Formula, Space group, Method, Remark, Result
Mg2ZnO3, No. 164, PET-OMat-S (machine-learned potential), without LO-TO splitting, highest phonon wavenumber at q = 0 (without LO–TO splitting) 596 cm^-1
MoRu2Co3, No. 156, MACE-MPA-0 (machine-learned potential), -, formation energy per atom 0.2 eV per atom
Pd2AuNiGe2, No. 187, MACE-MPA-0 (machine-learned potential), -, formation energy per atom -0.2 eV per atom
D019 V3Sn, -, LDA, -, N(E) within ~0.2 eV of E_F 1.414 states/eV per atom